DFT results

F-terminated m-ZrO2(-111) (18.0 F nm⁻²), reaction Zr(OCH3)* + 3 F* → Zr vacancy + ZrF3(OCH3)(g) at a top Zr atom (originally bonded to 6 F; already out on the surface, 6.4 Å from its lattice site), 1.33 nm² cell of a rebuilt version of the surface
functional: rev-vdW-DF2//r2SCAN+rVV10
remark: not checked against measurements; includes a rearrangement of the surface; the surface has many rebuilt forms, and lower ones may exist; the surface is metastable, as it has a lower form
energy to desorb the etch product: 1.89 eV

the reaction Si3H8* → SiH3SiH2SiH2* + H* on Ni/Si-terminated NiSi(111) precovered with 1.9 acac per nm², 1.54 nm² cell, acac: acetylacetonate
functional: RPBE//rev-vdW-DF2
remark: not checked against measurements; an adsorbed state may be short-lived
reaction energy for separately adsorbed reactants and products: -1.01 eV

B and La co-doped wurtzite AlN (8.33% and 8.33% of cation sites, respectively), zero stress, single Al40B4La4N48 SQS, homogeneous polarization switching via the nonpolar h-BN-like phase
functional: r2SCAN
remark: not checked against measurements
ferroelectric switching barrier: 305.4 meV per formula unit
end-point energy difference of the switching path (final minus initial) at fixed dopant arrangement: -2.9 meV per formula unit
ferroelectric polarization Ps along c, half of the total reversal 2P_s: 128.5 μC/cm2

gas-phase reaction Hf(CH3O)4 + PH3 → Hf(CH3O)3(PH2) + CH3OH
functional: ωB97X-D3(BJ)
reaction entropy ΔSr (298 K, 1 bar): 27.5 J/(mol K)
ZPE contribution to the enthalpy of reaction: 7.6 kJ mol⁻¹

an O vacancy with added N near the interface of amorphous Al2O3 on amorphous InGaZn4O7, 1.0 Å into the amorphous InGaZn4O7 from interface 1
functional: HSE06
remark: one site in one model; the glass itself may hold the carrier; a nearby site is lower; a lower state of another sort isn't counted; includes a wider rearrangement of the stack; an unsure charge correction; this method missed its lab check
ε(+5/+2) − E_VBM, a-InGaZn4O7: 0.96 eV

Al(CH3)3* → Al(CH3)2* + CH3* on CH3-precovered (8.6 nm⁻²) Al/Sc-terminated Al3Sc(111), supercell area of 1.16 nm²
functional: r2SCAN+rVV10//rev-vdW-DF2
remark: this method puts whole depositions too far uphill
reaction energy for separately adsorbed reactants and products: 1.04 eV

reactant complex of the gas-phase ligand exchange AlH(CH3CH(CH3)O)(CH3) + BH3 → AlH2(CH3CH(CH3)O) + BH2CH3, singlet spin state
functional: ωB97X-D3(BJ)
scissile Al–C bond distance: 1.93 Å
MBO(Al–C) for the bond broken during the reaction: 1.16
scissile B–H bond distance: 1.28 Å
MBO(B–H) for the bond broken during the reaction: 0.55
Al–H distance (bond formed in the reaction): 1.77 Å
Mayer bond index of the Al-H bond that the reaction creates: 0.40

the reaction Si3H8* → SiH3SiHSiH3* + H* on Si-terminated CoSi2(111) precovered with 3.4 (EtCp) per nm², 1.49 nm² cell
functional: harmonic transition-state theory on rev-vdW-DF2
remark: this method missed its lab check on clean surfaces' barriers; the layer has a lower arrangement that the search missed
log₁₀ of the forward rate constant kf (s⁻¹) at 200 °C: -9.3
log₁₀ of the forward rate constant kf (s⁻¹) at 300 °C: -5.9
log₁₀ of the forward rate constant kf (s⁻¹) at 400 °C: -3.5
log10 of the reactive sticking coefficient at 300 °C, neglecting site blocking by the layer: -18.8